DFT results

1. tetragonal Al₂RhTi [I4/mmm], P = 4.5 GPa: r2SCAN+SOC magnetization M 0.3 μ_B/atom
2. tetragonal Sn₃Fe₄ [I4/mmm]: DFT-PBEsol magnetization M 1.3 μ_B/atom
3. cubic ZnMnIn₂F₆ [Fm-3m]: OFR2 magnetization M 0.5 μ_B/atom
4. CoAu2AgIn [P3m1]: PBEsol+SOC magnetization M 0.3 μ_B/atom
5. hexagonal VNaI₃ [P6₃/mmc]: B3LYP (remark: not the ground state) magnetization M 0.6 μ_B/atom
6. orthorhombic InCo₂Y₂ [Immm], lattice fixed to that of Y₂Ir₂In: DFT-r2SCAN magnetization M 0.4 μ_B/atom
7. BaNi2Si2O7 [I4/mmm]: DFT-r2SCAN (remark: not the ground state) magnetization M 0.3 μ_B/atom
8. rhombohedral AgNi₂Co [R-3m]: DFT-HSE06 (remark: doubtful: the cell isn't fully relaxed) magnetization M 1.0 μ_B/atom
9. FeIr3 [I4/mmm]: PBEsol+SOC magnetization M 0.7 μ_B/atom
10. TiMnTe4 [P-3m1], at 1 GPa: rVV10 magnetization M 0.5 μ_B/atom
11. RbReCl6 [R-3], +1% biaxial strain in the (10-10) plane, other dimensions held: DFT-r2SCAN magnetization M 0.2 μ_B/atom
12. orthorhombic Zn₂Ni₂CoFe₃N₂ [Fmmm]: DFT-HSE06 magnetization M 1.0 μ_B/atom
13. cubic ZnCo₂Nb [Fm-3m], +2.4% equibiaxial strain in (001): N12 magnetization M 0.2 μ_B/atom
14. MgCu2WO6 [R3]: AM05 magnetization M 0.0 μ_B/atom
15. B2 cobalt monosilicide, shear strain of +4.5% between the [001] and [110] directions: DFT-PBEsol magnetization M 0.2 μ_B/atom
16. tetragonal NiCoLaP₂ [I-4m2]: DFT (LDA) magnetization M 0.1 μ_B/atom
17. Ca2Pt2CoNiP4 [C222]: DFT-PBEsol magnetization M 0.1 μ_B/atom
18. rhombohedral Ni₄CaS₆O₂ [R-3m]: HSE03 magnetization M 0.2 μ_B/atom
19. tetragonal ScCeSi [I4/mmm]: DFT-HSE06 magnetization M 0.6 μ_B/atom
20. tetragonal Fe₂CaSi₂ [I4/mmm], uniaxial strain ε = +2% along [100]: HSE12 magnetization M 1.2 μ_B/atom
21. Co4Rh [I4/m], +1% biaxial strain in the (001) plane: DFT (LDA) magnetization M 1.5 μ_B/atom
22. monoclinic nickel pyroarsenate [C2/m], P = 15 GPa: PBEsol0 magnetization M 0.4 μ_B/atom
23. tetragonal Pt₃NiCo₂Sc₆ [I4mm]: DFT-r2SCAN magnetization M 0.1 μ_B/atom
24. tetragonal Ni₂TiCoN [P4/mmm], lattice fixed to that of CoPtNi₂N: AM05 magnetization M 0.0 μ_B/atom